- Co2GaGe (space group Fm-3m), (211) surface: r2SCAN E_vac − EF 4.55 eV
- Sc5HfN4 (space group C2/m), interstitial C: r2SCAN single-atom carbon binding energy in the host 2.17 eV, volume occupied by a single inserted C atom 2.0 Å3, C-induced change in net cell magnetic moment (one atom added) 0.00 μB
- Ru3Rh4 (space group I4/mmm): r2SCAN crystal density 12.44 g/cc, energy above the lowest-energy combination of other phases 29 meV atom⁻¹, atomization energy per atom 5.79 eV per atom, total DOS at the Fermi energy 1.10 per eV per atom
- Ge3O12Sb4 (space group #220), (3 2 1) slab: r2SCAN (remark: may be polar) surface energy 0.88 J/m²
- Zn3In2F8 (space group C2/m): r2SCAN volume 17.4 Å3/atom
- Be8Cd7Ge16P32Pb (space group #82): HSEsol calculated band gap in the presence of spin-orbit coupling 0.38 eV, crystal density 4.27 g/cc, energy above the lowest-energy combination of other phases 74 meV atom⁻¹
- Ag2CdZn (space group #123): r2SCAN+rVV10 crystal density 9.75 g/cc, energy above the lowest-energy combination of other phases 8 meV atom⁻¹, atomization energy per atom 2.40 eV per atom, total DOS at the Fermi energy 0.24 per eV per atom
- CaNiGe2O6 (space group C2/c): HSE06 (on a learned potential's structures, which DFT didn't relax again where its forces were small, with any size correction from that potential's own relaxations, and in HSE06's lattice) (remark: here with no correction for the supercell's size) HSE06 diffusion barrier for interstitial copper along the most favourable path 0.64 eV